Calculations on a C dangling bond (backed by three Si, a C adatom over a second-layer C) with added Cl near the interface of SiO2 on the polar faces of 4H-SiC (0.4 Å from interface 1 on the amorphous SiO2 side, Si-face (0001) 4H-SiC/SiO2 interface) with r2SCAN (remark: one site in one model; a metastable level in HSE06; a lower structure may be missing; the passivant also bonds to other atoms; the defect moves or rebonds away from this site; a nearby site is lower; a lower state of another sort isn't counted; the same calculation in HSE06 missed its lab check) yield a defect level (+2/+1) above E_V of 4H-SiC of 1.30 eV.